DFT results

r2SCAN run on Mg substituting for Ni at the coincidence interface of NiAl(110) with O-terminated α-quartz SiO2(0001), one solute atom per 1.74 nm², matched at 15:8 surface cells, rotated by 30°, SiO2 strained by 2.9% and 0.8% (remark: not checked against measurements; an idealized interface, with no sites tried inside the SiO2; the partner has distorted; the solute relaxes over 1 Å off that site) finished: segregation energy from a substitutional site in bulk NiAl (negative if bound) (most stable site) = -3.38 eV